FeInRh2 (P4/mmm), -3% uniaxial strain along [100] / r²SCAN (remark: without LO-TO splitting) / maximum zone-center phonon frequency (no LO-TO splitting) 241 1/cm
Bi2O6PbSn (R3) / MACE-MPA-0 (machine-learned potential) (remark: without LO-TO splitting) / maximum zone-center phonon frequency (no LO-TO splitting) 503 1/cm
Al2Bi2InP (P3m1) / GGA-PBEsol (remark: without LO-TO splitting) / maximum zone-center phonon frequency (no LO-TO splitting) 310 1/cm
inverse perovskite Ba3PbO (Pm-3m) / GGA-PBEsol (remark: without LO-TO splitting) / maximum zone-center phonon frequency (no LO-TO splitting) 160 1/cm
CuNiPdSn2 (P3m1) / GGA-PBEsol (remark: without LO-TO splitting) / maximum zone-center phonon frequency (no LO-TO splitting) 229 1/cm
Cu3Au-type Pt3Sn, +1% biaxial strain in the (111) plane / vdW-DF-C09 (remark: without LO-TO splitting) / maximum zone-center phonon frequency (no LO-TO splitting) 182 1/cm
CdN2Si (I-42d) / HSE (remark: without LO-TO splitting) / maximum zone-center phonon frequency (no LO-TO splitting) 929 1/cm
CoLaZn (P-6m2) / r²SCAN (remark: doubtful: a missing or small moment may come from starting with too little spin, or none; without LO-TO splitting) / maximum zone-center phonon frequency (no LO-TO splitting) 212 1/cm
LuO4W (Cmmm) / r²SCAN (remark: without LO-TO splitting) / maximum zone-center phonon frequency (no LO-TO splitting) 819 1/cm
AlNi6Zr (P4/mmm), +3% biaxial strain in the (110) plane, other dimensions held / GGA-PBEsol (remark: without LO-TO splitting) / maximum zone-center phonon frequency (no LO-TO splitting) 297 1/cm
CdS2Sc (R-3m) / GGA-PBEsol (remark: without LO-TO splitting) / maximum zone-center phonon frequency (no LO-TO splitting) 310 1/cm
HfFeIrIn (F-43m) / MACE-MPA-0 (machine-learned potential) (remark: without LO-TO splitting) / maximum zone-center phonon frequency (no LO-TO splitting) 173 1/cm
BiPd3 (Pmmn), on the lattice of Pd3Sn / r²SCAN (remark: without LO-TO splitting) / maximum zone-center phonon frequency (no LO-TO splitting) 203 1/cm
FePb2 (P4_2/mnm) / MACE-MPA-0 (machine-learned potential) (remark: not the ground state; without LO-TO splitting) / maximum zone-center phonon frequency (no LO-TO splitting) 207 1/cm
MnCo2Ge (Fm-3m), -4.5% biaxial strain in the (001) plane / GGA-PBEsol (remark: without LO-TO splitting) / maximum zone-center phonon frequency (no LO-TO splitting) 290 1/cm
Hg3S2SnTe2 (P3m1), at 6 GPa / GGA-PBEsol (remark: without LO-TO splitting) / maximum zone-center phonon frequency (no LO-TO splitting) 291 1/cm
BCaIr3 (Pm-3m) / HSEsol (remark: without LO-TO splitting) / maximum zone-center phonon frequency (no LO-TO splitting) 620 1/cm
AlAs3Ga2 (P3m1), +2.4% biaxial strain in the (0001) plane / GGA-PBEsol (remark: without LO-TO splitting) / maximum zone-center phonon frequency (no LO-TO splitting) 364 1/cm
WO3 (P21/c) / r²SCAN (remark: without LO-TO splitting) / maximum zone-center phonon frequency (no LO-TO splitting) 1072 1/cm
AgI6InNaY (R3), +1% biaxial strain in the (0001) plane / GGA-PBEsol (remark: without LO-TO splitting) / maximum zone-center phonon frequency (no LO-TO splitting) 157 1/cm
L12 FePt3 (Pm-3m) / r²SCAN (remark: not the ground state; without LO-TO splitting) / maximum zone-center phonon frequency (no LO-TO splitting) 187 1/cm
Cu2GaZr (Fm-3m) / HSE (remark: without LO-TO splitting) / maximum zone-center phonon frequency (no LO-TO splitting) 215 1/cm
ordered Hf0.5Zr0.5RuSb (P-4m2), +2.4% uniaxial strain along [110] / GGA-PBEsol (remark: without LO-TO splitting) / maximum zone-center phonon frequency (no LO-TO splitting) 206 1/cm
ordered CaAuP0.5Sb0.5 (P3m1), at 4 GPa / WC (remark: without LO-TO splitting) / maximum zone-center phonon frequency (no LO-TO splitting) 254 1/cm